Computed values

Q: What does HSE06 give for olivine Li2ZnCl4?
A: The calculated band gap is 6.27 eV.

Q: What does r2SCAN give for Mn2TeSe2 [Immm]?
A: The wavelength (dip in reflectance) is 670 nm and the reflectance (dip in reflectance) is 38 %.

Q: What does r2SCAN+rVV10 give for CsPrTiSe4 [P21/m]?
A: The volume is 32.1 Å³ per atom.

Q: What does r2SCAN give for SrIr2Zn3 [P6/mmm]?
A: The calculated band gap is 0.00 eV.

Task: estimate the r2SCAN+rVV10 result for C13H12BF2N3 [P-1].
Answer: nearest neighbours (C–H) 1.08 Å, nearest neighbours (C–N) 1.30 Å, nearest neighbours (N–N) 1.34 Å and nearest neighbours (B–F) 1.40 Å

Task: estimate the r2SCAN result for Au2Ga13 [P-1].
Answer: calculated band gap 0.00 eV

Q: What does r2SCAN+rVV10 give for InGaAl2Br8 [P-3m1]?
A: The electron mass (in the ab plane) is 0.36 m_e and the electron mass (along c) is 8.9 m_e.

Task: estimate the r2SCAN result for Mg5InAl [P4/mmm].
Answer: volume 23.2 Å³ per atom

Q: What does r2SCAN give for Pt2P [Cmc21]?
A: The plasma frequency is 3.05 eV, the rms Fermi velocity is 4.68 ×10⁵ m/s, the resistivity times mean free path is 26.7 ×10⁻¹⁶ Ω m², the lowest plasma frequency is 2.42 eV, the highest plasma frequency is 3.79 eV and the resistivity times mean free path along best axis is 18.1 ×10⁻¹⁶ Ω m².

Q: What does r2SCAN give for TaV2Sn [P4/mmm]?
A: The mean Bader charge (Ta) is -0.01 e, the mean Bader charge (V) is 0.46 e and the mean Bader charge (Sn) is -0.91 e.

Q: What does r2SCAN give for Zn5Ga2Al12 [Immm]?
A: The nearest neighbours (Ga–Al) is 2.69 Å, the nearest neighbours (Zn–Al) is 2.77 Å and the nearest neighbours (Al–Al) is 2.78 Å.

Q: What does r2SCAN give for Fr2Hg2F7 [C2/m]?
A: The wavelength (dip in reflectance) is 500 nm and the reflectance (dip in reflectance) is 6 %.